DFT results

| formula | symmetry | case | functional | remark | result |
|---|---|---|---|---|---|
| tetragonal Ti5TaIr2 | P-4m2 | neutral point defect V(Ti) (site 1 of 2), 32-atom cell, μ_i = μ_i(pure element) | hybrid DFT (HSE06) | doubtful: it includes the strain energy of another functional's geometry | defect formation energy 3.07 eV |
| monoclinic Ta3Nb2Se4 | Cm | - | SCAN+rVV10 | doubtful: it includes the strain energy of another functional's geometry | energy of formation -0.58 eV/atom |
| TaW4Mo | P21/m | Ti substituting for Ta, 1 in 4 | hybrid DFT (HSE06) | - | density of states within about 0.4 eV of the Fermi level 0.332 states/eV per atom |
| Cd4SnS3Te2 | Cm | neutral Cd vacancy (site 4 of 4), 30-atom cell | r²SCAN+SOC | - | density of states within about 0.4 eV of the Fermi level 0.211 states/eV per atom |